We ran r2SCAN meta-GGA on Ca₂MgRh₅B₂ in P4/mbm and found that its plasma energy ħω_p is 4.20 eV, its root mean square (RMS) electron velocity on the Fermi surface is 5.48 ×10⁵ m/s, its resistivity–mean free path product (ρλ) is 16.5 ×10⁻¹⁶ Ω m², its lowest Drude plasma frequency is 2.75 eV, its highest plasma frequency ω_p in any direction is 6.15 eV and its resistivity scaling figure of merit ρλ for the best axis is 8.14 ×10⁻¹⁶ Ω m². We ran r2SCAN meta-GGA on TiNi₂Rh in P4/mmm and found that its plasma energy ħω_p is 3.73 eV, its root mean square (RMS) electron velocity on the Fermi surface is 3.84 ×10⁵ m/s, its resistivity–mean free path product (ρλ) is 15.3 ×10⁻¹⁶ Ω m², its lowest Drude plasma frequency is 3.57 eV, its highest plasma frequency ω_p in any direction is 4.05 eV and its resistivity scaling figure of merit ρλ for the best axis is 12.9 ×10⁻¹⁶ Ω m². We ran r2SCAN meta-GGA on TmAgSn in P-62m and found that its plasma energy ħω_p is 1.73 eV, its root mean square (RMS) electron velocity on the Fermi surface is 4.52 ×10⁵ m/s, its resistivity–mean free path product (ρλ) is 75.9 ×10⁻¹⁶ Ω m², its lowest Drude plasma frequency is 1.42 eV, its highest plasma frequency ω_p in any direction is 2.23 eV and its resistivity scaling figure of merit ρλ for the best axis is 49.2 ×10⁻¹⁶ Ω m². We ran r2SCAN+rVV10 on SrCa₃Ni in Pmn2₁ and found that its plasma energy ħω_p is 2.11 eV, its root mean square (RMS) electron velocity on the Fermi surface is 3.23 ×10⁵ m/s, its resistivity–mean free path product (ρλ) is 38.5 ×10⁻¹⁶ Ω m², its lowest Drude plasma frequency is 1.86 eV, its highest plasma frequency ω_p in any direction is 2.27 eV and its resistivity scaling figure of merit ρλ for the best axis is 35.2 ×10⁻¹⁶ Ω m². When La₂Pd₂Pt₄Si in I4/mmm is calculated with r2SCAN meta-GGA, the plasma energy ħω_p is 3.23 eV, the root mean square (RMS) electron velocity on the Fermi surface is 4.11 ×10⁵ m/s, the resistivity–mean free path product (ρλ) is 21.9 ×10⁻¹⁶ Ω m², the lowest Drude plasma frequency is 2.97 eV, the highest plasma frequency ω_p in any direction is 3.36 eV and the resistivity scaling figure of merit ρλ for the best axis is 20.4 ×10⁻¹⁶ Ω m². When CaAg₂Al₂ in P4/nmm is calculated with r2SCAN meta-GGA, the plasma energy ħω_p is 5.79 eV, the root mean square (RMS) electron velocity on the Fermi surface is 7.59 ×10⁵ m/s, the resistivity–mean free path product (ρλ) is 11.6 ×10⁻¹⁶ Ω m², the lowest Drude plasma frequency is 4.38 eV, the highest plasma frequency ω_p in any direction is 6.38 eV and the resistivity scaling figure of merit ρλ for the best axis is 9.58 ×10⁻¹⁶ Ω m². We ran r2SCAN meta-GGA on Ta₅Co₄P₄ in I4/m and found that its plasma energy ħω_p is 1.85 eV, its root mean square (RMS) electron velocity on the Fermi surface is 1.77 ×10⁵ m/s, its resistivity–mean free path product (ρλ) is 28.0 ×10⁻¹⁶ Ω m², its lowest Drude plasma frequency is 1.77 eV, its highest plasma frequency ω_p in any direction is 1.99 eV and its resistivity scaling figure of merit ρλ for the best axis is 22.8 ×10⁻¹⁶ Ω m². We ran r2SCAN meta-GGA on Sc₃Mg₂Ru in Cmmm and found that its plasma energy ħω_p is 2.36 eV, its root mean square (RMS) electron velocity on the Fermi surface is 3.38 ×10⁵ m/s, its resistivity–mean free path product (ρλ) is 32.8 ×10⁻¹⁶ Ω m², its lowest Drude plasma frequency is 2.04 eV, its highest plasma frequency ω_p in any direction is 2.73 eV and its resistivity scaling figure of merit ρλ for the best axis is 26.2 ×10⁻¹⁶ Ω m². We ran r2SCAN+rVV10 on Y₂InAs in R-3m and found that its plasma energy ħω_p is 3.92 eV, its root mean square (RMS) electron velocity on the Fermi surface is 6.30 ×10⁵ m/s, its resistivity–mean free path product (ρλ) is 20.9 ×10⁻¹⁶ Ω m², its lowest Drude plasma frequency is 3.08 eV, its highest plasma frequency ω_p in any direction is 4.28 eV and its resistivity scaling figure of merit ρλ for the best axis is 17.9 ×10⁻¹⁶ Ω m². When SrPdSnSi₂ in I4mm is calculated with r2SCAN meta-GGA, the plasma energy ħω_p is 5.25 eV, the root mean square (RMS) electron velocity on the Fermi surface is 8.27 ×10⁵ m/s, the resistivity–mean free path product (ρλ) is 15.6 ×10⁻¹⁶ Ω m², the lowest Drude plasma frequency is 4.06 eV, the highest plasma frequency ω_p in any direction is 5.75 eV and the resistivity scaling figure of merit ρλ for the best axis is 13.4 ×10⁻¹⁶ Ω m². When LaCo₄Ge₆ in I-42m is calculated with r2SCAN meta-GGA, the plasma energy ħω_p is 2.48 eV, the root mean square (RMS) electron velocity on the Fermi surface is 2.93 ×10⁵ m/s, the resistivity–mean free path product (ρλ) is 25.5 ×10⁻¹⁶ Ω m², the lowest Drude plasma frequency is 1.26 eV, the highest plasma frequency ω_p in any direction is 2.91 eV and the resistivity scaling figure of merit ρλ for the best axis is 19.0 ×10⁻¹⁶ Ω m². We ran r2SCAN meta-GGA on Hf2ZrPd4Si4 in Immm and found that its plasma energy ħω_p is 1.69 eV, its root mean square (RMS) electron velocity on the Fermi surface is 3.38 ×10⁵ m/s, its resistivity–mean free path product (ρλ) is 69.4 ×10⁻¹⁶ Ω m², its lowest Drude plasma frequency is 1.17 eV, its highest plasma frequency ω_p in any direction is 2.05 eV and its resistivity scaling figure of merit ρλ for the best axis is 49.0 ×10⁻¹⁶ Ω m². We ran r2SCAN+rVV10 on Ca2ScZrBi4 in P2/m and found that its plasma energy ħω_p is 2.92 eV, its root mean square (RMS) electron velocity on the Fermi surface is 6.09 ×10⁵ m/s, its resistivity–mean free path product (ρλ) is 37.3 ×10⁻¹⁶ Ω m², its lowest Drude plasma frequency is 2.23 eV, its highest plasma frequency ω_p in any direction is 3.23 eV and its resistivity scaling figure of merit ρλ for the best axis is 29.3 ×10⁻¹⁶ Ω m². When La2MgNi9 in R3m is calculated with r2SCAN meta-GGA, the plasma energy ħω_p is 2.18 eV, the root mean square (RMS) electron velocity on the Fermi surface is 1.90 ×10⁵ m/s, the resistivity–mean free path product (ρλ) is 21.3 ×10⁻¹⁶ Ω m², the lowest Drude plasma frequency is 1.92 eV, the highest plasma frequency ω_p in any direction is 2.30 eV and the resistivity scaling figure of merit ρλ for the best axis is 20.0 ×10⁻¹⁶ Ω m². When Pd₃Au₂Al₄ in C2/m is calculated with r2SCAN meta-GGA, the plasma energy ħω_p is 6.62 eV, the root mean square (RMS) electron velocity on the Fermi surface is 10.6 ×10⁵ m/s, the resistivity–mean free path product (ρλ) is 12.2 ×10⁻¹⁶ Ω m², the lowest Drude plasma frequency is 5.76 eV, the highest plasma frequency ω_p in any direction is 7.04 eV and the resistivity scaling figure of merit ρλ for the best axis is 11.0 ×10⁻¹⁶ Ω m². When Rb₄AgZn₃F₁₂ in Im-3m is calculated with r2SCAN meta-GGA, the plasma energy ħω_p is 1.07 eV, the root mean square (RMS) electron velocity on the Fermi surface is 1.67 ×10⁵ m/s, the resistivity–mean free path product (ρλ) is 74.8 ×10⁻¹⁶ Ω m² and the transport spin polarization P_t is -100 %.